First-principles data

RuIr in P-6m2, -3% biaxial strain in the (0001) plane by PBE → density of states within about 0.2 eV of the Fermi level 0.922 states/eV per atom, mean Fermi velocity 5.770 10⁵ m/s, energy relative to the unstrained cell 63.85 meV/atom, mean in-plane stress, positive in tension -25.88 GPa